{"formula": "hydroxylated anatase TiO2(001), with 4.7 terminal OH per nm²", "case": "reaction O-H* + SiH(NMe2)3 → O-SiH(NMe2)2* + HNMe2 (first ligand exchange), 1.28 nm² cell", "xc": "r2SCAN+rVV10", "Si–O distance for the bond formed in the reaction, in the product [angstrom]": 1.68}
{"formula": "α-cristobalite SiO2(101) with 4.9 single silanols per nm²", "case": "reaction OH* + tBuOH → OtBu* + H2O (surface group's replacement), 1.63 nm² cell", "xc": "r2SCAN+rVV10", "final length of the Si-O bond formed in the reaction [angstrom]": 1.61}